Calculated properties

ordered Mg0.25Cd0.75Se0.25Te0.75 [R3m, #160] was studied in r2SCAN meta-GGA, where its orientationally averaged effective hole mass (harmonic average) equals 0.277 mₑ.